First-principles data

- monoclinic lanthanum palladium silicide (La2Pd3Si2) (space group C2/m, monoclinic): r²SCAN ε2 at 3 eV excluding the intraband (Drude) term 14, ε2 at 5 eV excluding the intraband (Drude) term 7.0
- orthorhombic Sc11Pt4Al9 intermetallic (space group Cmmm, orthorhombic): r²SCAN 3d-projected local density of states at the Fermi level per eV per scandium atom 0.60, 5d-projected local density of states at the Fermi level per eV per platinum atom 0.12, 3p-projected local density of states at the Fermi level per eV per aluminum atom 0.22
- RhSbO4 (space group P21/c): r²SCAN B/G 3.14, longitudinal wave velocity 6.64 km/s, vt 3.14 km/s, average speed of sound 3.53 km/s, characteristic Debye temperature Θ 470 K, minimum lattice thermal conductivity 1.4 W/mK
- double perovskite LiLa2IrO6: r²SCAN mh* (7° from c) 13 m0, hole effective mass at 7° from the normal to the bc plane 37 m0
- monoclinic barium zinc beryllium fluoride (BaZnBe2F8) (space group C2/m, monoclinic): r²SCAN shifted to the HSE06 gap n(0) 1.41, electronic part of the relative permittivity (εel) 1.99, refractive index at 589 nm 1.42, long-wavelength birefringence 0.015, birefringence Δn at 589 nm 0.016, reciprocal dispersive power 120
- hexagonal ordered Hf0.5Zr0.5B2 (space group P6/mmm, hexagonal): r²SCAN average volume of hafnium atoms by Bader partitioning 11.4 Å^3, average volume of zirconium atoms by Bader partitioning 11.9 Å^3, average volume of boron atoms by Bader partitioning 9.3 Å^3
- ZrPdZn (space group P-62m): r²SCAN electron occupation of the 4d subshell per zirconium atom 3.2, occupied Zr 4d band center relative to the Fermi level -2.23 eV, electron occupation of the 4d subshell per palladium atom 9.3, occupied Pd 4d band center relative to the Fermi level -3.89 eV, electron occupation of the 3d subshell per zinc atom 9.9, occupied Zn 3d band center relative to the Fermi level -7.25 eV
- cubic barium rhodium hafnium oxide (Ba2RhHfO6) (space group Fm-3m, cubic): r²SCAN (remark: metallic, and in good metals electrons carry most of the heat) B/G 1.80, longitudinal wave velocity 6.17 km/s, vt 3.48 km/s, average speed of sound 3.88 km/s, characteristic Debye temperature Θ 483 K, minimum lattice thermal conductivity 1.3 W/mK